Simulation summary

r2SCAN+rVV10 gives a surface Y atom (bonded to 5 O, and to N of the adsorbate; 1.3 Å below the adsorbate-free surface's top heavy atom; one of 2 alike) beside the adsorbed product of the step O-H* + Ti(NMe2)4 → O-Ti(NMe2)3* + HNMe2 on hydroxylated bixbyite Y2O3(111), with 3.1 bridging OH per nm² (coverage 0.52 per nm²) (remark: the product may have lower forms) an Y-O bond length (min) of 2.19 angstrom, a distance from Y to its farthest bonded O neighbor of 2.33 angstrom and a d(Y–N_ads) of 2.68 angstrom.